Simulation summary

Task: estimate the r²SCAN+rVV10 result for YTe5 (space group Cmcm).
Answer: reflectivity at 450 nm 36 %, reflectivity at 550 nm 49 %, reflectivity at 633 nm 52 % and reflectivity at 650 nm 52 %

Q: What does r2SCAN give for Na2Cu2Zr3S8 (space group C2/m)?
A: The energy offset between the first and second valence bands is 0.27 eV.

Q: What does r²SCAN+rVV10 give for TlSb3S5 (space group P21/c)?
A: The electron effective mass me* at 16° to [10−1] is 0.62 m_e, the electron effective mass along b is 1.3 m_e and the electron effective mass me* at 3° to [101] is 1.5 m_e.

Task: estimate the r2SCAN result for PaCu4Si3 (space group P4/mmm).
Answer: hyperbolic bandwidth 0.00 eV and average interband contribution to Im(ε) in the 800–2500 nm range 27

Task: estimate the r2SCAN result for Hf₄PtGe (space group P4/mcc).
Answer: ρ × λ (worst axis) 28.3 ×10⁻¹⁶ Ω m²

Q: What does r2SCAN give for the 193Ir Mössbauer spectrum of NaTl2IrF6 (space group Fm-3m)?
A: The isomer shift at Ir nuclei with respect to a metallic Ir absorber is -3.05 mm/s and the Ir Mössbauer ΔEQ is 0.00 mm/s.

Task: estimate the r²SCAN+rVV10 result for K₂ReCl₅F (space group I4mm).
Answer: Vzz at the K nucleus 0.45 ×10²¹ V/m², EFG asymmetry parameter η at the K site 0.02, absolute value of eQV_zz/h at the potassium nucleus 0.659 MHz, highest K NQR frequency 0.330 MHz, Vzz at the Re nucleus -11.6 ×10²¹ V/m² and EFG asymmetry parameter η at the Re site 0.00

Task: estimate the r²SCAN+U result for Ca₅CoO₆ (space group C2/m).
Answer: elastic stiffness C11 229 GPa, elastic stiffness C12 75.3 GPa, elastic stiffness C13 71.7 GPa, elastic stiffness C22 224 GPa, elastic stiffness C23 74.0 GPa and elastic stiffness C33 229 GPa

Q: What does r2SCAN give for the 99Ru Mössbauer effect in Y₆MgRu₅ (space group Immm)?
A: The mean IS (vs. metallic Ru) is -0.16 mm/s.

Task: estimate the HSE06 result for LiTl2PaTe4 (space group P2/m).
Answer: calculated Eg 0.94 eV

Task: estimate the r²SCAN+U+rVV10 result for TlCuMnCl₆ (space group C2).
Answer: average Bader volume of Tl 31.5 Å^3, average Bader volume of Cu 10.8 Å^3, average Bader volume of Mn 9.7 Å^3 and average Bader volume of Cl 29.6 Å^3

Task: estimate the r2SCAN result for NbNi₃Pd₂ (space group Cmmm).
Answer: ρ × λ (worst axis) 19.8 ×10⁻¹⁶ Ω m²

Q: What does r²SCAN+rVV10 give for NaPaAs₂ (space group R-3m)?
A: The hole effective mass in the ab plane is 0.96 m_e and the effective mass of holes in the c direction is 1.4 m_e.

Task: estimate the r2SCAN result for Pu₃Co (space group Cmcm).
Answer: reflectivity at 450 nm 58 %, reflectivity at 550 nm 59 %, reflectivity at 633 nm 62 % and reflectivity at 650 nm 63 %

Q: What does r²SCAN+rVV10 give for Cs₇Cd₃Br₁₃ (space group I4/mcm)?
A: The average electron effective mass is 0.47 m_e.

Task: estimate the r2SCAN result for HfZr₆Al (space group P4/mmm).
Answer: small-sphere absorption in water over the 400–700 nm range 15 μm²/μm³ and small-sphere absorption in water over the 700–1350 nm range 4.1 μm²/μm³

Task: estimate the r2SCAN result for SnTa3Se6 (space group P63/mcm).
Answer: small-sphere absorption in water over the 400–700 nm range 8.3 μm²/μm³ and small-sphere absorption in water over the 700–1350 nm range 2.1 μm²/μm³

Q: What does r2SCAN give for Sc₂CuAu₃ (space group P4mm)?
A: The dip position in the reflection spectrum is 700 nm and the R at the reflectance dip is 43 %.

Task: estimate the r2SCAN result for Ta₂Ni₂GeSi (space group Pmc2₁) (remark: metallic, and in good metals electrons carry most of the heat).
Answer: bulk-to-shear modulus ratio 2.37, longitudinal sound velocity vL 5.49 km s⁻¹, transverse sound velocity 2.85 km s⁻¹, average speed of sound 3.19 km s⁻¹, θD 398 K and theoretical minimum κL 1.1 W m-1 K-1

Q: What does r²SCAN+rVV10 give for Cs₂AgBiCl₆ double perovskite?
A: The bulk modulus B0 is 32 GPa.

Q: What does HSE06 give for Sr₅Sn₂Te₂ (space group Cmce)?
A: The calculated Eg is 1.31 eV.

Q: What does r²SCAN+rVV10 give for C₆H₁₈I₆N₂Pb (space group P2₁/c)?
A: The Vzz at the N nucleus is 1.34 ×10²¹ V/m², the EFG asymmetry parameter η at the N site is 0.36, the absolute value of eQV_zz/h at the nitrogen nucleus is 0.661 MHz, the highest N NQR frequency is 0.555 MHz, the Vzz at the Pb nucleus is -11.8 ×10²¹ V/m² and the EFG asymmetry parameter η at the Pb site is 0.48.

Task: estimate the r²SCAN+rVV10 result for Ta2NiS6 (space group C2/m).
Answer: D(EF) 0.13 per eV per atom

Q: What does r2SCAN give for Mg₃PtIn₃Ge₂ (space group P-62m)?
A: The imaginary part of the dielectric constant due to interband transitions at 0.5 eV is 3.9, the imaginary part of the dielectric constant due to interband transitions at 0.75 eV is 12, the imaginary part of the dielectric constant due to interband transitions at 1 eV is 30, the imaginary part of the dielectric constant due to interband transitions at 1.25 eV is 35, the imaginary part of the dielectric constant due to interband transitions at 1.5 eV is 35 and the imaginary part of the dielectric constant due to interband transitions at 2 eV is 34.

Q: What does r2SCAN give for La₄CoRu (space group P2₁/c)?
A: The shear modulus μ is 16.3 GPa, the Young's modulus is 43.6 GPa, the Poisson ratio (ν) is 0.34, the crystallographic density Dx is 6.37 g/cm^3, the bulk modulus (K) is 44.0 GPa and the universal anisotropy factor AU is 0.21.

Task: estimate the r²SCAN+rVV10 result for Hg₃Ga₂I₂ (space group P2/m).
Answer: average volume per atom 31.6 Å³/atom

Task: estimate the r2SCAN result for Dy₂AlGe₂ (space group P4/mbm).
Answer: E_form -0.82 eV/atom

Q: What does r²SCAN+rVV10 give for C21H14O2Se (space group P1)?
A: The m* of holes at 7° from the a-axis is 5.8 m_e, the hole mass mh at 8 degrees from [01−1] is 24 m_e and the hole mass mh at 10 degrees from [111] is 27 m_e.

Task: estimate the r²SCAN+U+rVV10 result for CsPbCo2Cl8 (space group R-3).
Answer: average volume per atom 27.6 Å³/atom

Q: What does r2SCAN give for La3Co4 (space group Immm)?
A: The average Bader volume of La is 24.2 Å^3 and the average Bader volume of Co is 20.2 Å^3.

Task: estimate the r2SCAN result for HfAuSi (space group Cmcm).
Answer: average net Bader charge per Hf atom 1.59 e, average net Bader charge per Au atom -0.73 e and average net Bader charge per Si atom -0.86 e

Task: estimate the r2SCAN result for CaPdAu₂ (space group P4/mmm).
Answer: Vzz at the Ca nucleus 0.13 ×10²¹ V/m², EFG asymmetry parameter η at the Ca site 0.00, absolute value of eQV_zz/h at the calcium nucleus 0.127 MHz, highest Ca NQR frequency 0.027 MHz, Vzz at the Pd nucleus -5.48 ×10²¹ V/m² and EFG asymmetry parameter η at the Pd site 0.00